Computed values

Calculations on the H_i-Ag_Si associate in diamond cubic silicon (Fd-3m, No. 227) (charge +1, spin 1/2, about C1 symmetry, nucleus: Si with 4 Si at 2.35 to 2.36 Å, 3.75 Å from the atom with the most spin) with DFT-HSE06 (remark: the isotropic part lacks core polarization) yield a ²⁹Si isotropic hyperfine coupling constant of -19.3 MHz and an axial spin-dipolar term b of the ²⁹Si A-tensor (A∥ = a_iso + 2b) of -5.00 MHz.